First-principles data

[r2SCAN] rocksalt AsSc(111) slab (space group Fm-3m), top layer half a layer of Sc, then As: tensile surface stress averaged over directions = -1.1 N/m
[r2SCAN] FeGaMn(101) slab (space group Pnma), top layer Ga, then Mn: tensile surface stress averaged over directions = 1.8 N/m
[r2SCAN] Zr4CoP (space group P4/mcc), (101) surface, ending in 2 Zr over CoP: tensile surface stress averaged over directions = 1.8 N/m
[r2SCAN+rVV10] As4Ga2Sr3(10-1) slab (space group C2/c), top layer Ga, then As: tensile surface stress averaged over directions = 0.3 N/m